Calculated properties

InGaAs₂, Ga knock-on, ZB with CuAu ordering, 4 As nearest neighbours, 144-atom cell, 0 K, PKA direction [-0.41 -1 -0.02], 41° off the nearest-neighbour bond, straight-line miss distance 1.3 Å at the As atom 4.7 Å ahead by r2SCAN molecular dynamics (remark: not checked against measurements; the atoms were still rearranging at a trajectory's end) → threshold displacement energy (for any lasting damage) 23.7 eV, threshold displacement energy (for a Frenkel pair, not necessarily of the struck atom) 23.7 eV